Computed values

crystal & symmetry & functional & volume [Å³ per atom] \\
\hline
SrCaMoTe$_4$ & Pnma & r²SCAN & 39.1 \\
Fe$_3$Cr$_2$O$_6$ & P$\bar{1}$ & r2SCAN+U & 10.4 \\